compound  system  theory  remark  lowest-energy charge state over the entire Si₀.₇₅Ge₀.₂₅ bandgap [e]
interstitial O at the interface between SiO₂ and Si₀.₇₅Ge₀.₂₅(001) strained to the Si lattice  1.2 Å into the Si0.75Ge0.25 from interface 2, bonded to 2 Si at charge 0  r2SCAN meta-GGA  one site in one model; shallow levels aren't counted  0.00